Calculated properties

Compound; Symmetry; System; Functional; Remark; Result
the reaction N(CH3)2* → CH3NCH2* + H* on Mo(321); -; -; harmonic transition-state theory on RPBE//rev-vdW-DF2; -; "lg(k_fwd/s⁻¹) at 200 °C 7.9; lg(k_fwd/s⁻¹) at 300 °C 8.8; lg(k_fwd/s⁻¹) at 400 °C 9.4; log10 of the reverse rate constant in s⁻¹ at 300 °C, per site at unit coverages 6.4"
OH-covered 4H-SiC (0001) face (one OH per topmost silicon atom); -; "Hf atom (in Cl3Hf; bonded to 3 Cl, and to 3 O of the surface) of the adsorbed product of the step O-H* + HfCl4 → O-HfCl3* + HCl, adsorbate coverage of 1.02 per nm²"; r2SCAN+rVV10; "an idealized termination; the product may have lower forms"; "min. Hf-Cl bond distance 2.33 Å; max. Hf-Cl bond distance 2.45 Å; d_min(Hf_ads–O_surf) 1.97 Å; maximum bond length r_max(Hf–O_surf) 2.35 Å; height h above the top non-H atom of the adsorbate-free slab 1.4 Å"
InP; -; Bi_In; DD-RSH-CAM; -; luminescence band width at 300 K for capture of a hole by the defect with charge 0 0.24 eV
breakdown of RuO(OH) already adsorbed on ruthenium (10-15) into RuO* and OH*; -; -; rev-vdW-DF2; this method puts whole depositions too far uphill; reaction energy with each species adsorbed separately -0.46 eV
Rh2Si; Pnma; (012) surface, outer planes as cut: Si/Rh/Rh/Rh2 at depths of 0.0/0.2/0.3/0.9 Å, axes: 5.5 × 3.9 × 7.4 Å; optB88-vdW//rev-vdW-DF2; not checked against measurements; electron work function 5.01 eV
Ce-doped t-HfO2 (P42/nmc, 6.25% Ce on cation sites); -; in-plane lattice fixed to the polar phase's (111) plane at -3% biaxial strain, most stable orientation of this phase, one Hf30Ce2O64 special quasirandom structure; r2SCAN+rVV10; "not checked against measurements; the tetragonal cell is distorted, and is tetragonal only on average"; "pseudocubic short-axis length 5.127 Å; intermediate pseudocubic lattice constant 5.135 Å; longest pseudocubic axis 5.267 Å"
bare W(110); -; "tetrakis(dimethylamido)hafnium adsorbed on a full inhibitor layer of hexamethyldisilazane (bound by SiMe3(NHSiMe3) → Si2C6H18N* + ½ H2; 2.0 per nm²), 1.48 nm² cell"; rev-vdW-DF2//r2SCAN+rVV10; not checked against measurements; E_ads of the molecule (negative = bound) -0.55 eV
alpha-Al2O3; R-3c; Ga on Al's site, charge -1, spin 1/2, about C3 symmetry, nucleus: O with 4 Al at 1.86 to 1.99 Å, 3.2 Å from the atom with the most spin, mean of 3 alike; r2SCAN on HSE06 geometries; this charge is never the stable one; "¹⁷O quadrupolar coupling constant C_Q 2.19 MHz; net spin within the atom's Voronoi cell 0.007 electrons"
Nb(110) with 7.3 F/nm² on the terrace; -; etch step *NbF3 + *F → NbF4(g) (the Nb is an adatom, and takes F from the terrace), 1.23 nm² surface cell; r2SCAN+rVV10; not checked against measurements; "ΔE_rxn (to adsorbed products) -0.05 eV; reaction energy to the most stable adsorbed product state found -0.31 eV"
BaTiO3; P4mm, no. 99; tetragonal perovskite structure, in shear on (010) along [100], other stresses relaxed; RPBE; in r2SCAN the structure is unstable, or nearly so, even before it's strained; "true shear stress at a shear strain of 1.4% 1.46 GPa; true shear stress at a shear strain of 3.5% 3.66 GPa; true shear stress at a shear strain of 7% 7.24 GPa; true shear stress at a shear strain of 8.8% 8.92 GPa; true shear stress at a shear strain of 10.5% 10.4 GPa; true shear stress at a shear strain of 14% 12.5 GPa"
gas-phase reaction InH3(OMe2) → InH3 + Me2O; -; -; a collision-limit estimate on ωB97M(2)//PBE0-D3(BJ); not checked against measurements; "upper bound on log10(k∞/s⁻¹) at 200 °C 9.8; upper bound on log10(k∞/s⁻¹) at 300 °C 10.9; upper bound on log10(k∞/s⁻¹) at 400 °C 11.7"
the gas-phase oxidative addition Rh(acac)(cod) + SiH4 → RhH(SiH3)(acac)(cod); -; acac: acetylacetonate, cod: 1,5-cyclooctadiene; ωB97X-D3(BJ); a species has a lower, rearranged form; "d(Si–H) of the broken bond in the product 2.54 Å; BO_Mayer(Si–H) of the broken bond in the product 0.08; d(Rh–Si) of the new bond in the product 2.28 Å; Rh–Si Mayer bond order in the product (new bond) 0.94; d(Rh–H) of the new bond in the product 1.53 Å; Rh–H Mayer bond order in the product (new bond) 0.83"
gas-phase dissociative ionization e⁻ + Ru(CO)4(thf) → Ru(CO)4 + THF⁺ + 2 e⁻; -; thf: tetrahydrofuran; r2SCAN-D4//ωB97X-D3(BJ); not checked against measurements; thermodynamic threshold (T = 0 K) 9.62 eV
SiN:H (Si-rich, amorphous, H content 13 at.%, model Si52N56H16); -; reaction Si-N + H2 → Si-H + H-N of one molecule with one Si-N bond, one Si–N bond (1.79 Å) chosen for a low-lying TS, with 2 N and 2 Si around the attacked Si and 3 Si around the leaving N, whose other bonds lie at 112° and 115° to it; rev-vdW-DF2 on r2SCAN+rVV10 geometries; "barely checked against measurements; the glass is a bond-switching model; probably about 0.2 eV too low, to judge by coupled cluster on molecules; the attacked bond doesn't fully break"; "ΔE‡ (relative to the separated gas molecule and glass) 1.35 eV; activation energy relative to the molecule's lowest-energy state next to the bond 1.07 eV"
gaseous As(CF3)3; -; name: tris(trifluoromethyl)arsine; ωB97M-V without VV10//ωB97X-D3(BJ); -; permanent dipole moment (PDM) 1.52 D
bixbyite In2O3; -; O_i-O_i associate, charge +1, spin 1/2, about C1 symmetry, nucleus: O with 1 O at 1.46 Å and 2 In at 2.08 to 2.24 Å, part of the defect, 2.64 Å from the atom with the most spin; HSE06; -; "¹⁷O A_iso -0.16 MHz; ¹⁷O dipolar hyperfine coupling T (A∥ = a_iso + 2T) -4.85 MHz; ¹⁷O quadrupolar coupling constant C_Q -19.9 MHz; quadrupole asymmetry parameter 0.36; net spin within the atom's Voronoi cell 0.022 electrons; integrated p spin density inside the atomic PAW sphere 0.021 electrons"